## orthorhombic ScMoN$_3$ (space group #40), +4.5% (100) biaxial strain
hybrid DFT (HSE06) results
minimum optical phonon frequency ω$_{min}$ at the Γ point (imaginary modes negative): -105.1 cm^-1

## tetragonal CoPt$_4$Ni (space group #123), uniaxially strained by +0.75% along [100]
MACE-MPA-0 (machine-learned potential) results
minimum optical phonon frequency ω$_{min}$ at the Γ point (imaginary modes negative): 63.98 cm^-1

## tetragonal Y$_3$Co$_2$Ga (space group #123), -2.25% biaxial (001) strain at constant perpendicular cell length
hybrid DFT (HSE06) results
minimum optical phonon frequency ω$_{min}$ at the Γ point (imaginary modes negative): 89.51 cm^-1

## trigonal Ga$_3$NPSb (space group #156), [0001]–[11$\bar{2}$0] shear strain: +2.25%
PET-OMat-S (machine-learned potential) results
minimum optical phonon frequency ω$_{min}$ at the Γ point (imaginary modes negative): 43.32 cm^-1